Within HSE06, Li5CmO5 [No. 12] is found to have a calculated smallest valence-to-conduction band separation at the same k-point of 0.66 eV.